Formula; Space group; Functional; Formation energy from the elements [eV atom⁻¹]
LuCo₃; R3̄m; PBE0; -0.10
ErSi; Cmcm; RPBE; -0.79
PtSe₂; P3̄m1; r2SCAN meta-GGA; -0.44
Bi₃FeMo₂O₁₂; C2/c; HSE06 hybrid DFT; -1.63